Ni2Ga (P63/mmc), (10-10)-oriented surface, ISPIN = 1 | DFT-r2SCAN | E_surf 1.98 J/m²
Zn4MnTe4Se (I-4), (100)-oriented surface | DFT-r2SCAN | E_surf 0.40 J/m²
Bi4Ta2O11 (P-1), (001)-oriented surface | DFT-r2SCAN | E_surf 0.53 J/m²
ZrRuZn4 (Cmcm), (021)-oriented surface | DFT-r2SCAN (remark: perhaps lowered by a distortion) | E_surf 1.25 J/m²